First-principles data

Compound  Case  Method  Internuclear distance of the bromine-indium bond [angstrom]
gaseous indium tribromide (InBr3)  Br atom (bonded to In; one of 3 alike), isolated molecule  r2SCAN+rVV10  2.44